First-principles data

Crystal, Space group, System, Theory, Energy relative to the P-3m1 order with 33% unlike pairs [meV/atom]
BaSn2Te3, P-3m1, P3m1 order with 17% unlike pairs, PET-OMAD-S (machine-learned potential), -15.48